Calculated properties

formula; functional; remark; migration barrier of the Ga interstitial or interstitialcy (along [1-20]) [eV]
GB diffusion of Ga in the Σ5 (210)[001] symmetric tilt GB of fcc Al; RPBE; "the same calculation in r2SCAN missed its lab check; may depend on the cell's width"; 0.60